Computed values

Cu (Fm$\bar{3}$m, no. 225), B-F pair (interstitial B and F on Cu's site), pair at 3.49 Å in a cell of 108 lattice sites, no bridging host atoms, 6 Cu in the first shell of B
functional: DFT-r2SCAN
change in the relaxation volume on pairing: 0.4 Å³
largest displacement of a host atom: 0.17 Å
Bader charge of B: -0.26 e
shortest B-Cu distance: 1.93 Å
Bader charge of F: -0.75 e
shortest F-Cu distance: 2.21 Å

Al (Fm$\bar{3}$m, no. 225), F-O pair (F off-centre on a vacant Al site and interstitial O), cell with 108 lattice sites, solute–solute distance 2.66 Å, 1 bridging host atom, F 3-fold and O 4-fold coordinated to Al
functional: DFT-r2SCAN
change in the relaxation volume on pairing: 1.4 Å³
largest displacement of a host atom: 0.35 Å
Bader charge of F: -1.03 e
shortest F-Al distance: 1.88 Å
displacement of F off the lattice site: 1.74 Å
Bader charge of O: -1.85 e